First-principles data

ZrWSe<sub>2</sub>Te<sub>2</sub> in P-6m2 was studied in DFT-PBEsol, where its DOS within ~0.2 eV of E<sub>F</sub> equals 0.696 states/eV per atom.
TiNb<sub>3</sub>S<sub>8</sub> in C2/m was studied in rVV10, where its heat of formation equals -1.22 eV atom⁻¹.
Within DFT-HSE06, Al<sub>2</sub>Ga<sub>2</sub>P<sub>2</sub>AsSb in Pmm2 is found to have a heat of formation of -0.47 eV atom⁻¹.
Within r2SCAN+rVV10, ZrIBr<sub>2</sub> in Ama2 is found to have a DOS within ~0.4 eV of E<sub>F</sub> of 0.558 states/eV per atom.
Within v2-sregTM, CaIrSn in P4/nmm is found to have a DOS within ~0.2 eV of E<sub>F</sub> of 0.482 states/eV per atom.
Within DFT-r2SCAN, Nb2WSi6 in C222 is found to have a λ of 0.311 and a mean free path of electrons at 300 K of 7.736 nm.
Within DFT-PBEsol, Hf<sub>2</sub>CrN in Immm is found to have a heat of formation of -0.76 eV atom⁻¹.
Within DFT-r2SCAN, In<sub>2</sub>AlBAs<sub>4</sub> in Amm2 (on the lattice of In2AlBP4) is found to have an average distance from each atom to its closest neighbor of 2.250 Å.